When rock-salt NbN is calculated with LDA (VWN), the mean Fermi speed is 8.736 10⁵ m/s.
When LiPtSr<sub>2</sub> [No. 160] (on the lattice of Sr2PtZn) is calculated with HSE06 (remark: doubtful), the mean Fermi speed is 5.122 10⁵ m/s.
When B2 IrAl [Pm-3m] (+1.5% uniaxial strain along [001]) is calculated with MS2 (remark: doubtful), the mean Fermi speed is 4.122 10⁵ m/s.
When CoSr<sub>2</sub>Ge [No. 160] is calculated with r2SCAN (remark: doubtful), the mean Fermi speed is 2.965 10⁵ m/s.
When NiCo<sub>2</sub>W [No. 123] is calculated with PBEsol, the mean Fermi speed is 2.393 10⁵ m/s.
When TiSe2 [R-3m] (+2.4% biaxial strain in the (0001) plane) is calculated with rev-vdW-DF2, the mean Fermi speed is 3.362 10⁵ m/s, the total energy per atom referenced to zero strain is 8.534 meV atom⁻¹ and the mean biaxial stress (tension positive) is 2.598 GPa.
We ran PBEsol on SnPtRhSc [No. 119] and found that its mean Fermi speed is 3.016 10⁵ m/s.
We ran r2SCAN on PdS [P63/mmc] (remark: doubtful) and found that its mean Fermi speed is 3.662 10⁵ m/s.
We ran rSCAN on gamma-ZrH (+1.6% biaxial strain in the (001) plane) (remark: doubtful) and found that its mean Fermi speed is 3.426 10⁵ m/s.
When RuIrCuZn [F-43m] (on the lattice of FeIrCuZn) is calculated with LDA, the mean Fermi speed is 2.392 10⁵ m/s.
We ran r2SCAN on FeCoPtNi [Pmmm] (-1% biaxial strain in the (001) plane) (remark: doubtful) and found that its mean Fermi speed is 4.836 10⁵ m/s.
We ran PBEsol on SnCuAgY [No. 216] (on the lattice of YAgCuPb) (remark: doubtful) and found that its mean Fermi speed is 8.367 10⁵ m/s.
When Ga<sub>3</sub>Cd [No. 65] is calculated with r2SCAN+D4 (remark: doubtful), the mean Fermi speed is 12.05 10⁵ m/s.
When BiLa [No. 123] (on the lattice of LaSb) is calculated with r2SCAN (remark: doubtful), the mean Fermi speed is 3.767 10⁵ m/s.
We ran LDA on MgNi<sub>3</sub> [No. 139] (on the lattice of Pd3Mg) and found that its mean Fermi speed is 1.573 10⁵ m/s, its degree of spin polarisation around E<sub>F</sub> is -65.56 % and its largest single-site spin moment (m<sub>max</sub>) is 0.483 μ_B.
We ran LDA+SOC on PtPd<sub>2</sub>Yb [No. 123] and found that its mean Fermi speed is 0.656 10⁵ m/s.
When Rh<sub>2</sub>NbMg [No. 225] (on the lattice of MgNbFe2) is calculated with r2SCAN, the mean Fermi speed is 2.948 10⁵ m/s and the elastic constant C<sub>12</sub> is 203.4 GPa.
We ran r2SCAN on GaS [No. 194] (started as wurtzite) and found that its mean Fermi speed is 6.817 10⁵ m/s.
When hcp Mg (+1% biaxial strain in the (0001) plane) is calculated with LDA, the mean Fermi speed is 10.39 10⁵ m/s.
When InCuAuHf [No. 216] (on the lattice of HfPdCuIn) is calculated with LDA (remark: doubtful), the mean Fermi speed is 7.204 10⁵ m/s.
When Ag<sub>3</sub>Pt [No. 221] is calculated with MS-PBEl, the mean Fermi speed is 8.180 10⁵ m/s.
We ran MVS on AuNiAg<sub>2</sub> [No. 123] (at 4.5 GPa) and found that its mean Fermi speed is 5.093 10⁵ m/s.
When Cu<sub>3</sub>Pt [No. 221] (+3% uniaxial strain along [110], other dimensions held) is calculated with HSE06 (remark: doubtful), the mean Fermi speed is 8.531 10⁵ m/s.
We ran HSE06 on B11 AgTi [No. 129] (remark: doubtful) and found that its mean Fermi speed is 7.239 10⁵ m/s.
We ran MS-B86bl on Ir<sub>3</sub>Ru [No. 221] (on the lattice of FeIr3) (remark: doubtful) and found that its mean Fermi speed is 7.035 10⁵ m/s.
When IrTi [No. 221] (at 12 GPa) is calculated with HSE06 (remark: doubtful), the mean Fermi speed is 7.200 10⁵ m/s.
When SnNiAg<sub>2</sub> [No. 156] is calculated with LAK (remark: doubtful), the mean Fermi speed is 6.009 10⁵ m/s.
When Ir<sub>2</sub>ZnGe [No. 225] is calculated with GW (G₀W₀@PBEsol) (remark: doubtful), the mean Fermi speed is 3.726 10⁵ m/s.
When AgW<sub>2</sub>Ta [No. 225] is calculated with HSE06 (remark: doubtful), the mean Fermi speed is 3.616 10⁵ m/s.
When TiPdSi2 [P4/mmm] (+2% biaxial strain in the (001) plane) is calculated with WC (remark: doubtful), the mean Fermi speed is 4.285 10⁵ m/s.
We ran HSE06 on ZnBi2 [P-3m1] (+5.4% shear strain between [1-100] and [0001]) and found that its mean Fermi speed is 8.346 10⁵ m/s.
We ran r2SCAN+rVV10 on SnAuCuAg [No. 47] (remark: doubtful) and found that its mean Fermi speed is 11.75 10⁵ m/s.